DFT results

PtYGe2 (Cmcm) / DFT (r2SCAN) / density: 9.114 g/cm³ / mean distance to the nearest neighbour: 2.627 Å / lattice constant a: 4.086 Å / lattice constant b: 17.57 Å / lattice constant c: 4.357 Å / mean distance from Ge to its 3 nearest neighbours: 2.490 Å